First-principles data

The (100) surface of Th4AuBi2As (space group P4/mmm) was studied in r²SCAN+rVV10, where its surface energy γ equals 0.98 J/m^2.
Ho2CrO5 (space group Pnma) was studied in r²SCAN+U (remark: 4f moments left out), where its highest magnetic moment on any atom equals 1.57 μ_B, its spontaneous magnetization equals 0.00 T and its energy by which FM order is favored over the best competing order equals -1.1 meV per magnetic atom.
Na2TeI6 (space group P-31m) was studied in HSE06 hybrid DFT, where its calculated smallest direct gap equals 2.39 eV and its bandgap calculated with spin–orbit coupling (SOC) equals 1.66 eV.
Within r²SCAN+U+rVV10, TiF3 (space group C2/c) is found to have a density ρ of 3.38 g/cm3. As measured, TiF3 (R-3c) has a density of 3 g/cm³ (powder).